hexagonal WMoSe2S2 [P-6m2], 2/2 superlattice by LDA => electron effective mass 0.47 mₑ
lead selenide (PbSe), ultrathin sheet, bilayer, 180° twist, Pb above a hollow site by HSE06@PBE => computed band gap 0.8 eV
monoclinic Ta4AsP3 [Cm] by PBEsol (remark: doubtful: it includes the strain energy of another functional's geometry) => ΔE_f -0.9 eV atom⁻¹
trigonal ZnMnS2 [P3m1] by PBE => maximum local spin moment 4.337 μ_B
titanium diselenide (TiSe2), ultrathin sheet, parallel-stacked bilayer, Se on top of Ti by SCAN => DOS near E_F (about ±0.2 eV) 0.231 states/eV per atom
Al2SeS, ultrathin sheet, two stacked monolayers, same orientation, selenium over hollow sites by PBE+D3(BJ) => computed E_g^dir 2.516 eV
molybdenum ditelluride (MoTe2), ultrathin sheet, parallel-stacked bilayer, Te on top of Mo by HSE06@PBE (remark: doubtful: the step to a band edge, which was taken from another method's bands, may not hold here) => computed E_g^dir 1.572 eV
tetragonal ZrTiN2 [P4/mmm], 3/3 superlattice by vdW-DF-cx => DOS near E_F (about ±0.4 eV) 0.398 states/eV per atom